Relaxed structures from a DFT study of Al(CH3)2Cl adsorbed on Al-terminated γ-TiAl(110) precovered with 8.8 CH3 per nm²

They can include metastable forms and reference structures, such as a clean host or a free molecule. Learned potentials proposed many of the starting structures, and made any amorphous part.

A slab (Al49C14ClH42Ti36), relaxed in rev-vdW-DF2 with the first 48 atoms held:
142
Lattice="12.1905 0 0 -4.0635 11.2331 0 0 0 30" pbc="T T F"
Al 0 1.404 6
Al 4.064 1.404 6
Al 8.127 1.404 6
Al 0 4.212 6
Al 4.064 4.212 6
Al 8.127 4.212 6
Al 0 7.021 6
Al 4.064 7.021 6
Al 8.127 7.021 6
Al 0 9.829 6
Al 4.064 9.829 6
Al 8.127 9.829 6
Ti 2.032 0 7.404
Ti 6.095 0 7.404
Ti 10.159 0 7.404
Ti 2.032 2.808 7.404
Ti 6.095 2.808 7.404
Ti 10.159 2.808 7.404
Ti -2.032 5.617 7.404
Ti 2.032 5.617 7.404
Ti 6.095 5.617 7.404
Ti -2.032 8.425 7.404
Ti 2.032 8.425 7.404
Ti 6.095 8.425 7.404
Al 0 1.404 8.808
Al 4.064 1.404 8.808
Al 8.127 1.404 8.808
Al 0 4.212 8.808
Al 4.064 4.212 8.808
Al 8.127 4.212 8.808
Al 0 7.021 8.808
Al 4.064 7.021 8.808
Al 8.127 7.021 8.808
Al 0 9.829 8.808
Al 4.064 9.829 8.808
Al 8.127 9.829 8.808
Ti 2.032 0 10.212
Ti 6.095 0 10.212
Ti 10.159 0 10.212
Ti 2.032 2.808 10.212
Ti 6.095 2.808 10.212
Ti 10.159 2.808 10.212
Ti -2.032 5.617 10.212
Ti 2.032 5.617 10.212
Ti 6.095 5.617 10.212
Ti -2.032 8.425 10.212
Ti 2.032 8.425 10.212
Ti 6.095 8.425 10.212
Al 4.065 1.402 11.584
Al 8.138 1.419 11.601
Al -0.009 4.186 11.615
Al 4.057 4.25 11.624
Al 0.014 7.024 11.649
Al 4.064 7.03 11.563
Al -0.005 9.825 11.633
Al 4.063 9.81 11.637
Al 8.131 9.846 11.573
Al -0.018 1.401 11.67
Al 8.147 4.213 11.66
Al 8.115 7.006 11.663
Ti 2.029 0.005 12.985
Ti 2.063 2.807 13.005
Ti 6.082 2.854 12.951
Ti -2.002 5.571 13
Ti -2.021 8.45 12.971
Ti 2.018 11.212 12.951
Ti 6.045 11.228 13.025
Ti 10.142 2.776 13.139
Ti 2.009 5.637 13.076
Ti 6.133 5.635 13.111
Ti 1.967 8.438 13.096
Ti 6.127 8.452 13.09
Al 4.049 7.036 14.109
Al 4.137 1.433 14.239
Al 8.123 9.887 14.203
Al 7.9 1.399 14.277
Al 0.126 4.118 14.304
Al 4.044 4.148 14.529
Al 3.994 9.862 14.526
Al -0.402 7.006 14.636
Al 8.526 7.105 14.628
H -1.385 8.95 14.771
C -2.1 9.866 14.858
H -1.398 10.772 14.868
C 9.853 1.218 15.045
Al 0.927 1.541 14.986
H 9.489 3.516 15.031
C 10.336 4.252 15.014
H 9.81 5.261 14.993
C 2.285 6.996 15.02
C 5.791 7.105 15.044
H 1.627 7.959 15.037
H 10.364 0.206 15.066
H 10.69 1.963 15.09
Al 6.972 3.857 15.139
H 1.659 6.029 15.05
H 6.471 6.158 15.052
H 6.41 8.068 15.069
Al 1.245 10.364 15.231
H -2.367 9.798 15.929
H 9.454 1.268 16.078
H -1.489 4.229 16.061
H 2.635 7.021 16.07
H 5.443 7.087 16.094
C 4.298 9.75 16.533
C 3.868 4.381 16.574
H 2.775 4.523 16.639
C -0.382 7.04 16.634
C 8.467 7.199 16.636
H 5.382 9.701 16.733
H 12.109 0.072 16.927
C 0.492 1.011 16.856
H 4.194 3.434 17.026
H 4.446 5.234 16.956
H -1.096 6.306 17.036
H 7.491 7.497 17.048
H 9.205 7.939 16.981
H -0.703 8.026 17.005
H 3.839 8.867 17.009
C 7.287 3.881 17.1
H 8.742 6.245 17.112
H 0.586 6.815 17.1
H 3.906 10.628 17.075
C 0.893 10.294 17.177
H 1.444 0.859 17.397
H -0.055 1.79 17.406
H 8.354 3.809 17.366
H -0.185 10.346 17.402
H 6.779 3.007 17.543
H 6.888 4.783 17.59
H 1.366 11.175 17.644
H 1.296 9.396 17.669
H 2.77 7.155 18.429
Cl 0.852 4.197 18.459
Al 2.962 4.604 18.851
C 3.308 6.514 19.149
H 4.379 6.77 19.092
H 3.706 2.167 19.266
C 3.911 3.14 19.741
H 5.002 3.295 19.734
H 2.96 6.819 20.15
H 3.601 3.052 20.795

A slab (Al49C14ClH42Ti36), relaxed in rev-vdW-DF2 with the first 48 atoms held:
142
Lattice="12.1905 0 0 -4.0635 11.2331 0 0 0 30" pbc="T T F"
Al 0 1.404 6
Al 4.064 1.404 6
Al 8.127 1.404 6
Al 0 4.212 6
Al 4.064 4.212 6
Al 8.127 4.212 6
Al 0 7.021 6
Al 4.064 7.021 6
Al 8.127 7.021 6
Al 0 9.829 6
Al 4.064 9.829 6
Al 8.127 9.829 6
Ti 2.032 0 7.404
Ti 6.095 0 7.404
Ti 10.159 0 7.404
Ti 2.032 2.808 7.404
Ti 6.095 2.808 7.404
Ti 10.159 2.808 7.404
Ti -2.032 5.617 7.404
Ti 2.032 5.617 7.404
Ti 6.095 5.617 7.404
Ti -2.032 8.425 7.404
Ti 2.032 8.425 7.404
Ti 6.095 8.425 7.404
Al 0 1.404 8.808
Al 4.064 1.404 8.808
Al 8.127 1.404 8.808
Al 0 4.212 8.808
Al 4.064 4.212 8.808
Al 8.127 4.212 8.808
Al 0 7.021 8.808
Al 4.064 7.021 8.808
Al 8.127 7.021 8.808
Al 0 9.829 8.808
Al 4.064 9.829 8.808
Al 8.127 9.829 8.808
Ti 2.032 0 10.212
Ti 6.095 0 10.212
Ti 10.159 0 10.212
Ti 2.032 2.808 10.212
Ti 6.095 2.808 10.212
Ti 10.159 2.808 10.212
Ti -2.032 5.617 10.212
Ti 2.032 5.617 10.212
Ti 6.095 5.617 10.212
Ti -2.032 8.425 10.212
Ti 2.032 8.425 10.212
Ti 6.095 8.425 10.212
Al -0.008 1.378 11.593
Al 0.022 4.218 11.586
Al 4.05 4.181 11.57
Al 4.055 6.987 11.597
Al 4.092 9.834 11.594
Al 8.114 9.798 11.563
Al 4.054 1.366 11.66
Al 8.142 1.469 11.654
Al 8.136 4.227 11.692
Al 8.119 6.978 11.657
Al 0.012 7.081 11.652
Al 0.007 9.843 11.689
Ti 10.158 0.012 12.929
Ti 2.013 5.61 12.946
Ti 6.202 0.039 12.998
Ti 1.963 2.716 12.972
Ti 6.031 2.822 13.022
Ti 10.28 2.867 13.014
Ti 5.994 5.559 13.045
Ti -1.923 5.651 13.01
Ti 6.045 8.319 12.961
Ti -2.102 8.433 13.006
Ti 2.146 8.47 12.993
Ti -2.133 11.178 13.02
Al 3.858 4.153 14.238
Al 7.924 9.777 14.228
Al 4.083 1.333 14.514
Al 8.131 6.974 14.542
Al 0.263 7.102 14.54
Al -0.191 1.357 14.624
Al 8.397 1.486 14.568
Al 0.158 4.198 14.635
Al 3.861 6.97 14.632
Al 4.212 9.816 14.575
C 5.826 4.177 14.944
H -1.6 8.903 14.931
C -2.291 9.803 14.916
H -1.639 10.752 14.931
H 6.513 3.272 14.959
H 6.479 5.126 14.962
Al 9.387 4.222 15.145
Al 1.308 9.83 15.149
H 5.473 4.175 15.995
H -2.641 9.804 15.967
C -0.381 7.159 16.447
C 7.796 1.504 16.494
C 3.844 1.69 16.487
C 7.934 7.386 16.515
C 4.704 9.709 16.526
C -0.105 0.875 16.574
C 0.553 4.133 16.648
H -1.065 6.321 16.63
C 3.88 6.53 16.598
H 7.146 0.64 16.678
H 3.273 2.616 16.657
H -0.908 8.081 16.725
H 7.425 8.349 16.683
H 5.287 8.793 16.692
H 7.241 2.406 16.781
H 1.091 3.195 16.84
H 3.445 5.533 16.793
H 5.346 10.565 16.78
H 7.627 11.095 16.768
H 1.188 5.001 16.878
H 0.92 0.914 16.979
H 3.286 0.883 16.986
H 4.814 1.79 16.999
H 4.893 6.544 17.031
H 7.329 6.622 17.029
H 8.915 7.428 17.014
C 9.066 4.364 17.088
H 0.475 7.054 17.128
C 1.033 9.931 17.104
H 8.668 1.419 17.16
H 11.469 1.561 17.177
H -0.394 4.165 17.212
H 3.271 7.258 17.159
H 3.854 9.701 17.224
H 7.997 4.407 17.346
H -0.026 9.962 17.399
H 9.534 5.271 17.498
H 1.516 10.827 17.519
H 9.496 3.496 17.611
H 1.483 9.046 17.582
H 3.329 3.974 18.93
H 2.652 2.336 19.125
Al 0.783 4.124 19.357
H -0.591 6.332 19.356
H 1.157 6.687 19.385
C 2.585 3.374 19.478
Cl -0.834 2.754 19.751
C 0.379 5.997 19.75
H 2.891 3.377 20.538
H 0.338 6.115 20.847

A slab (Al48C12H36Ti36), relaxed in rev-vdW-DF2 with the first 48 atoms held:
132
Lattice="12.1905 0 0 -4.0635 11.2331 0 0 0 30" pbc="T T F"
Al 0 1.404 6
Al 4.064 1.404 6
Al 8.127 1.404 6
Al 0 4.212 6
Al 4.064 4.212 6
Al 8.127 4.212 6
Al 0 7.021 6
Al 4.064 7.021 6
Al 8.127 7.021 6
Al 0 9.829 6
Al 4.064 9.829 6
Al 8.127 9.829 6
Ti 2.032 0 7.404
Ti 6.095 0 7.404
Ti 10.159 0 7.404
Ti 2.032 2.808 7.404
Ti 6.095 2.808 7.404
Ti 10.159 2.808 7.404
Ti -2.032 5.617 7.404
Ti 2.032 5.617 7.404
Ti 6.095 5.617 7.404
Ti -2.032 8.425 7.404
Ti 2.032 8.425 7.404
Ti 6.095 8.425 7.404
Al 0 1.404 8.808
Al 4.064 1.404 8.808
Al 8.127 1.404 8.808
Al 0 4.212 8.808
Al 4.064 4.212 8.808
Al 8.127 4.212 8.808
Al 0 7.021 8.808
Al 4.064 7.021 8.808
Al 8.127 7.021 8.808
Al 0 9.829 8.808
Al 4.064 9.829 8.808
Al 8.127 9.829 8.808
Ti 2.032 0 10.212
Ti 6.095 0 10.212
Ti 10.159 0 10.212
Ti 2.032 2.808 10.212
Ti 6.095 2.808 10.212
Ti 10.159 2.808 10.212
Ti -2.032 5.617 10.212
Ti 2.032 5.617 10.212
Ti 6.095 5.617 10.212
Ti -2.032 8.425 10.212
Ti 2.032 8.425 10.212
Ti 6.095 8.425 10.212
Al -0.023 1.405 11.592
Al 8.163 1.413 11.637
Al -0.021 4.23 11.643
Al 8.146 4.21 11.631
Al 4.072 7 11.59
Al 8.13 7.01 11.589
Al 4.072 9.823 11.579
Al 8.094 9.825 11.623
Al 4.085 1.399 11.704
Al 4.086 4.21 11.678
Al -0.026 7.049 11.674
Al 0 9.82 11.687
Ti 2.017 2.816 12.941
Ti 6.188 0.001 12.988
Ti 10.148 0.023 13.049
Ti 1.994 5.641 12.989
Ti 10.134 5.614 13.028
Ti -2.109 8.423 13.022
Ti 2.063 8.432 12.973
Ti 6.085 8.394 13.017
Ti -2.076 11.187 12.991
Ti 6.215 2.818 13.055
Ti 10.167 2.81 13.094
Ti 6.153 5.579 13.095
Al 4.048 7.001 14.247
Al 0.225 1.386 14.276
Al 8.057 7.038 14.274
Al 4.124 9.77 14.281
Al 3.762 1.441 14.565
Al 0.109 4.201 14.587
Al 7.998 9.801 14.563
Al 8.269 4.255 14.721
Al 7.655 1.368 14.789
H 5.384 3.269 14.825
H 1.342 8.986 14.806
C 6.098 4.157 14.876
H 5.443 5.119 14.879
H -1.495 6.054 14.923
C -2.12 7.019 14.917
H -1.375 7.878 14.892
C 2.069 9.877 14.859
H 1.417 10.807 14.858
H 9.848 0.437 15.002
C 10.511 1.373 14.995
H 9.871 2.333 15.032
Al 2.982 4.234 15.027
Al 1.379 6.695 15.202
Al -1.559 10.293 15.304
H 2.374 9.832 15.922
H 6.345 4.141 15.951
H -2.453 7.039 15.972
H 10.824 1.346 16.057
C 4.29 1.368 16.528
C -0.103 3.906 16.596
C 7.662 9.818 16.573
C 8.527 4.643 16.697
H 6.565 9.813 16.688
H 4.733 0.411 16.84
C 7.933 1.057 16.757
H 5.029 2.148 16.759
H -1.035 3.361 16.803
C 3.501 4.532 16.942
H 9.57 4.883 16.947
H 8.257 0.024 16.976
H 0.728 3.301 16.998
H 7.906 5.51 16.992
C 1.102 7.204 17.093
H 8.043 8.919 17.084
H 8.056 10.691 17.118
H 3.412 1.551 17.169
H 8.678 1.725 17.211
H 4.434 4.031 17.231
H -0.143 4.833 17.188
H 3.624 5.605 17.16
C -1.295 9.806 17.201
H 6.982 1.215 17.289
H 8.223 3.805 17.345
H 0.035 7.315 17.339
H 1.601 8.149 17.359
H -1.8 8.864 17.461
H -0.235 9.71 17.472
H 2.71 4.149 17.608
H 1.509 6.418 17.746
H -1.725 10.597 17.837
